Calculated properties

When S diffusion along the coincidence interface of Rh(111) with bcc Ta(110) (domain matching at 6:5 surface unit cells, 19.5° twist, Ta carrying strains of -0.4% and -2.4%) is calculated with RPBE (remark: the same calculation in r2SCAN missed its lab check; an idealized interface; metastable, as the host can rebuild around the defect; the defect probably lies lower away from the interface), the E(S interstitial or interstitialcy) − E(most stable S state there) is 0.87 eV.